Computed values

Calculations on wurtzite AlN with Mg on 25% of the cation sites and Ta on 12.5% of the cation sites ((0001) film at -3% biaxial strain, one quasi-random Al30Mg12Ta6N48 cell, lowest unconstrained path found for polarization reversal in 48 formula units) with LDA (remark: not checked against measurements) yield a switching barrier of 74.9 meV per formula unit.